Calculated properties

BaCuF6 [No. 2] / r²SCAN / ΔE_f: -2.46 eV per atom
TlCd3O4 [No. 31] / r²SCAN / ΔE_f: -1.03 eV per atom
C16H11N4O3Re [P-1] / r²SCAN+rVV10 / ΔE_f: -0.16 eV per atom
Sb4As3Se [Pm] / r²SCAN+rVV10 / ΔE_f: 0.01 eV per atom